Q: What does r²SCAN+U give for TlMnNpCl6 (space group P-31c)?
A: The shortest Mn–Cl bond length is 2.56 Å, the shortest Np–Cl bond length is 2.76 Å and the shortest Tl–Cl bond length is 3.21 Å.